Computed values

[r²SCAN+rVV10] HgVO3 (P1): theoretical density = 7.08 g/cm³, E_coh = 4.71 eV atom⁻¹
[a fit to the RPA's screening (on r²SCAN's bands)] CuGaGe2N4 (I-4, #82): screening parameter μ = 1.42 Å⁻¹
[r²SCAN+U] ScV3O9 (C2/m): magnetic moment per atom = 0.0 μB per atom
[r2SCAN] Bi2O3 (C2, #5): theoretical density = 8.52 g/cm³, energy relative to competing phases = 38 meV per atom, E_coh = 3.86 eV atom⁻¹ [experiment: Bi2O3 (P21/c): cohesive energy 1735.6 kJ/mol (298.15 K, enthalpy of atomisation at 298 K); Bi2O3 (bismite, P21/c): density 9 g/cm³]
[PBEsol] CaZnGe (P6_3/mmc, #194): volume per atom = 21 Å³ per atom
[HSE06] Bi2OSe2 (P4/nmm): calculated E_g (direct) = 1.11 eV
[r²SCAN+rVV10] AuIn3As2Te2 (P-4m2, #115), face: (0 0 1): {001} Wulff area fraction = 62 %
[r²SCAN, with faces that a learned potential relaxed and DFT didn't] Na2CaSi3B3 (P6_3/mcm, #193), face: (0 0 1): E_f (5 nm NP, from slabs relaxed by MLIP, not DFT) = -0.007 eV atom⁻¹
[r²SCAN+rVV10] Ac2MgHfS6(11-2) slab (P2_1/c, #14): E_surf = 0.8 J/m^2
[r2SCAN] Ti2Te3(2-1-16) slab (R-3, #148) (remark: on (2−1−16), next to Ti): r2SCAN dissociative adsorption energy of H2 (adjacent fragments) = 0.55 eV
[HSE06] CsAsS (R-3, #148): calculated E_g (direct) = 2.53 eV
[r²SCAN+rVV10] Na5Mg10In4GaTe20 (P21): theoretical density = 4.06 g/cm³, energy relative to competing phases = 23 meV per atom, E_coh = 3.03 eV atom⁻¹
[r2SCAN] Na11Zr24N36 (Pmmm), interstitial H: H–host binding energy for a single guest atom = 1.89 eV, effective volume of one added hydrogen atom = 1.8 Å3, change in total magnetic moment of the cell on adding one H atom = 0.00 Bohr magnetons
[r²SCAN+U] GdYBi22Cu8O48 (P1, #1) (remark: the magnetic order is undecided): largest atomic magnetic moment = 6.87 Bohr magnetons, magnetisation μ_0M = 0.07 T, energy change from FM to the most stable non-FM ordering = 0.0 meV per magnetic atom
[r²SCAN+rVV10] Cs6Li6Sc47In37Te96 (P-3m1, #164): energy relative to competing phases = 53 meV per atom, E_coh = 3.94 eV atom⁻¹, DOS at the Fermi level = 0.07 per eV per atom
[r2SCAN] CrZr6Br12(31-42) slab (R-3, #148), no spin: E_surf = 0.1 J/m^2
[r²SCANh] KAcTe2 (R-3m, #166): enthalpy of formation = -1.8 eV atom⁻¹
[r²SCAN+rVV10] Cs7AsTe2 (P2/m, #10): shear modulus = 5 GPa, modulus of elasticity = 13 GPa
[r2SCAN] YFe3 (R-3m, #166), elements: metals: ΔE for the lowest-energy site swap of two unlike atoms = 2.12 eV
[r²SCAN, without spin-orbit coupling, averaged at 300 K, over all directions] Mg9Zn2GaSe12 (Cm, #8): avg. m_h* = 1.61 m0
[HSE06 with spin-orbit coupling] BaAg2SiSe4 (Ama2, #40): calculated energy band gap = 2.3 eV [experiment: BaAg2SiSe4 (tetragonal, I-42m): band gap 1.83 eV]
[r2SCAN] RbSc3Zr2N6 (P-3m1): magnetic moment per atom = 0.0 μB per atom
[r2SCAN] Ba4Y3F17 (R-3, #148): volume per atom = 15 Å³ per atom
[HSE06] Cu2BeHfTe4 (P-42m, #111): magnetic moment per atom = 0.0 μB per atom